RPBE gives K4Nb6O17 in Pna21 (remark: the highest of several in any direction) an ωLO(Γ) of 882 cm⁻¹.

Experimentally, In (I4/mmm) has a bulk modulus of 41.9 GPa. DFT (LDA) gives tetragonal indium metal in I4/mmm, #139 an incompressibility of 50 GPa.

In the lab, MnO (Fm-3m) shows a band gap of 3.7 eV. r2SCAN0 gives rock-salt MnO in Fm-3m (on the r2SCAN+U structure) a calculated band gap Eg of 4.19 eV.

HSEsol gives orthorhombic MgTe2O5 in Pbcn, #60 a calculated smallest direct gap of 3.29 eV.

r2SCAN+D4 gives tetragonal Tl2CdSnSe4 in I-42m, #121 a formation energy from the elements of -0.57 eV per atom.

HSE06+D3 predicts that cubic Cu3CdTi4O12 in Im-3, #204 has a static εr of 138.0.

r2SCAN+rVV10 predicts that Mn2Al3Si3O11(OH)3 in P21/m has a formation energy from the elements of -2.65 eV per atom.

As measured, Tl3VS4 (I-43m) has an optical gap of 1.8 eV (optical transmittance edge). RPBE predicts that Tl3VS4 in I-43m has a calculated smallest direct gap of 2.01 eV.

In experiments on CuI (F-43m), the refractive index is 2.345 (marshite, at 589 nm). revPBE+D3 predicts that γ-cuprous iodide (remark: of the electrons alone, at long wavelengths) has a refraction index of 2.52 and a refractive index anisotropy (Δn) of 0.000.

PBE0 gives Ti2Ga in P63/mmc a spin moment of titanium of 1.36 μ_B.

PBE0 predicts that h-lutetium manganite in P63cm, #185 has a shear modulus (isotropic average) of 83.6 GPa, a tensile modulus (isotropic) of 217 GPa, a ν (polycrystalline) of 0.296, an elastic stiffness constant C11 of 244 GPa, an elastic stiffness constant C12 of 122 GPa and an elastic stiffness constant C13 of 132 GPa.

In the lab, CeB6 (Pm-3m) shows a C44 of 81 GPa (CsCl-type). vdW-DF3-opt2 predicts that cubic cerium hexaboride in Pm-3m, #221 has an elastic stiffness constant C33 of 492 GPa, an elastic stiffness constant C44 of 78.3 GPa and an elastic stiffness constant C66 of 78.3 GPa.